{"formula": "LaZn₁₂", "sg": "I4/mmm", "xc": "r²SCAN", "colour parameter L*": 88, "colour parameter a*": -2, "yellowness (b*)": -1, "C* value in CIELAB color space": 2}
{"formula": "UPt", "sg": "Cmcm", "xc": "r²SCAN", "maximum local spin magnetic moment μ_spin within a sphere [μB]": 2.29, "total energy of the lowest non-AM ordering minus that of the lowest AM ordering [meV per magnetic atom]": -27}